- substitutional H on an O site (H_O) in low-density amorphous InGaZnO4 (4.75 g/cm³), charge -1, H coordinated by Ga at 1.58 Å and In at 2.21 Å, nearest-neighbour O of H at 2.72 Å: r2SCAN (remark: a learned potential made the glass; this method's wavenumbers just missed their lab check) largest harmonic wavenumber of the hydrogen vibrations 1842 cm^-1, H Bader charge -0.44 e